1. orthorhombic Ir2OsO6 [Pnnm]: r2SCAN shear strain at maximum shear stress 35 %, ideal shear strength on the (001) plane along the a axis 38.3 GPa
2. monoclinic Mo3Te5 [C2/m]: r2SCAN+rVV10 mean atomic volume 25.7 A^3/atom
3. triclinic Zn3O2Te [P1]: r2SCAN+rVV10 calculated density 5.65 g cm⁻³, energy above the convex hull of competing phases 71 meV/atom, cohesive energy Ec 3.43 eV per atom, DOS at the Fermi level 0.09 per eV per atom
4. La3FeAl2O9 [P-3c1]: r2SCAN+U calculated density 6.54 g cm⁻³, energy above the convex hull of competing phases 18 meV/atom